DFT results

With vdW-DF2, we obtain for AlB2N2P (I-4m2) a transverse acoustic velocity vT in polycrystalline form of 6.270 km/s and a Debye temperature ΘD from the average sound velocity of 966.9 K.